the gas-phase addition pathway from MoO2Cl2 + HI to MoO(OH)Cl2I was studied in ωB97X-D3(BJ), where its separation in the product of the hydrogen and iodine atoms whose bond was cleaved equals 2.90 Å, its H–I Mayer bond order in the product (broken bond) equals 0.00, its interatomic distance R(Mo-I) of the newly created bond in the product equals 2.69 Å, its MBO(Mo–I) for the new bond in the product equals 1.04, its interatomic distance R(H-O) of the newly created bond in the product equals 0.97 Å and its MBO(H–O) for the new bond in the product equals 0.93.
An O atom (bonded to 1 In, 1 Ga and 1 Zn; 3.56 Å from the defect) at interstitial H (charge +1; as a hydroxyl; nearest metals In at 2.6 Å, In at 2.7 Å, In at 2.7 Å, Zn at 2.9 Å and Ga at 3.0 Å) in a-InGaZnO (In:Ga:Zn = 3:1:2) was studied in LAK on r²SCAN geometries (remark: such values missed their lab check; a learned potential made the glass; the structure isn't a minimum in HSE06), where its ¹⁷O NMR quadrupolar coupling parameter C_Q equals 3.59 MHz.
the reaction cyclo[CH2CH2CH2CHCH]* → cyclo[CH2CH2CHCHCH]* + H* on N-terminated ε-TaN(10-11) was studied in optB88-vdW//rev-vdW-DF2 (remark: the same calculation in rev-vdW-DF2 missed its lab check), where its activation energy from the adsorbed reactant equals 0.67 eV and its transition-state energy relative to the gas-phase reactant equals -1.34 eV.
the reaction of adsorbed MoH with adsorbed H to give adsorbed Mo and adsorbed H2 on the (110) surface of molybdenum was studied in harmonic transition-state theory on optB88-vdW//rev-vdW-DF2 (remark: the same calculation in rev-vdW-DF2 missed its lab check on barriers; only an estimate, as no saddle converged), where its common logarithm of the rate constant of the forward reaction in s⁻¹ per site, at 200 °C and unit coverages equals 3.6, its common logarithm of the rate constant of the forward reaction in s⁻¹ per site, at 300 °C and unit coverages equals 5.5, its common logarithm of the rate constant of the forward reaction in s⁻¹ per site, at 400 °C and unit coverages equals 6.8 and its base-10 logarithm of the per-site reverse rate constant in s⁻¹ at 300 °C and unit coverages equals 12.0.